At the vdW-DF2 level, an oxygen-for-nitrogen substitution (next to 3 Hf and 3 V) in rhombohedral hafnium titanium vanadium nitride Hf2TiVN4 (space group R-3m, No. 166) (x_O = 6.25%) shows a mean density of states in a window of roughly ±0.4 eV centred on EF of 0.455 states/eV per atom, a total magnetization of the cell of 0.003 Bohr magnetons and a highest spin moment of any atom of 0.001 Bohr magnetons. According to DFT (LDA), neutral interstitial oxygen in tetragonal V-Cr compound V3Cr5 (space group P4/mmm, No. 123) (cell size N_atoms = 32) has a mean density of states in a window of roughly ±0.4 eV centred on EF of 0.673 states/eV per atom. At the DFT-r2SCAN level, a lithium-for-nickel substitution in rhombohedral Pt-Ni-Cu-Al compound Pt3NiCuAl3 (space group R3, No. 146) (site fraction 1/4) shows a substitutional energy of -0.06 eV. According to MS-B86bl, a (10-10)-oriented slab of Sr-Pt-Zn compound SrPtZn (thickness ≈ 12 Å, indices referred to the ordered cell, La substituted for the outermost Sr) (remark: doubtful) has a mean density of states in a window of roughly ±0.2 eV centred on EF of 0.431 states/eV per atom. At the DFT-HSE06 level, cubic Sm-Y-Rh compound Sm3YRh4 (space group Im-3m, No. 229) shows a calculated VBM–CBM gap of 0.00 eV. According to MACE-MPA-0+D3(BJ) (machine-learned potential), monoclinic Y2STeSe (space group Cm, No. 8) has a formation energy from the elements of -1.75 eV atom⁻¹. According to DFT-r2SCAN, rhombohedral tantalum niobium carbide TaNbC2 (space group R3m, No. 160) has a lattice constant a of 3.118 Å, a cell parameter along the c axis of 16.23 Å, a theoretical density of 10.86 g/cc, an average nearest-neighbor distance of 2.212 Å and a shortest interatomic distance of 2.171 Å. According to DFT-PBEsol, monoclinic strontium lithium bismuth telluride SrLiBiTe3 (space group P21/m, No. 11) has an average volume per atom of 31.8 Å^3/atom. According to DD-PBE0, neutral calcium on the rubidium site in rhombohedral rubidium calcium chloride RbCaCl3 (space group R3c, No. 161) (cell size N_atoms = 40) has a calculated largest spacing between adjacent energy levels near the Fermi level of 5.903 eV, a calculated HOMO-LUMO energy gap ΔEHL of 2.188 eV, a total magnetization of the cell of 1 Bohr magnetons and a highest spin moment of any atom of 0.077 Bohr magnetons. At the DFT-PBEsol level, orthorhombic rubidium strontium chloride RbSrCl3(100) (space group Pnma, No. 62) (7.9 Å slab) shows an ionization potential (IP) of 6.83 eV. At the DFT-r2SCAN level, a rhenium-for-copper substitution (site 2 of 2) in tetragonal Cu2ZnGeTe4 (space group I-4, No. 82) (site fraction 1/8) shows a substitutional energy of 3.16 eV. At the BEEF-vdW level, SrPdIn (space group P-6m2) shows a mean density of states in a window of roughly ±0.4 eV centred on EF of 0.631 states/eV per atom.